Task: estimate the r2SCAN result for Ag$_4$TeSe$_3$S$_2$ (Cm).
Answer: average nearest-neighbor distance around Se (CN = 6) 2.781 Å and average nearest-neighbor distance around S (CN = 6) 2.727 Å

Q: What does PBEsol give for PbGe$_3$SSe$_3$ (Cm)?
A: The average nearest-neighbor distance around Se (CN = 6) is 2.878 Å.

Task: estimate the r2SCAN result for MgPb7Se7S (Cm).
Answer: average nearest-neighbor distance around Se (CN = 6) 3.048 Å and average nearest-neighbor distance around S (CN = 6) 3.009 Å

Q: What does HSE06 give for Mg5Se2S2Te (Cm)?
A: The average nearest-neighbor distance around Se (CN = 6) is 2.745 Å and the average nearest-neighbor distance around S (CN = 6) is 2.668 Å.

Task: estimate the HSE06 result for CaSrBa$_2$Se$_4$ (P2/m).
Answer: average nearest-neighbor distance around Se (CN = 6) 3.190 Å

Q: What does r2SCAN give for Pb$_7$MgSe$_4$S$_4$ (Cm)?
A: The average nearest-neighbor distance around Se (CN = 6) is 3.019 Å and the average nearest-neighbor distance around S (CN = 6) is 2.996 Å.

Q: What does r2SCAN give for Ga$_6$Y$_6$Se$_2$S (C2/m)?
A: The average nearest-neighbor distance around Se (CN = 6) is 2.932 Å and the average nearest-neighbor distance around S (CN = 6) is 2.882 Å.

Q: What does r2SCAN give for Sn$_2$Pb$_2$Se$_2$STe (Pmm2)?
A: The average nearest-neighbor distance around Se (CN = 6) is 3.083 Å.

Task: estimate the r2SCAN result for Sc$_8$SeS$_5$ (Immm).
Answer: average nearest-neighbor distance around Se (CN = 6) 2.682 Å

Task: estimate the r2SCAN result for Cd$_4$Mg$_2$S$_2$Te$_3$Se (C2).
Answer: average nearest-neighbor distance around Se (CN = 6) 2.900 Å and average nearest-neighbor distance around Te (CN = 6) 2.978 Å

Task: estimate the PBEsol result for monoclinic Ga₄In₄SeSTe₆ (#6).
Answer: average nearest-neighbor distance around Se (CN = 6) 2.842 Å and average nearest-neighbor distance around S (CN = 6) 2.776 Å

Q: What does r²SCAN+D3(BJ) give for Nb10SeO3 (Amm2)?
A: The average nearest-neighbor distance around Se (CN = 6) is 2.837 Å.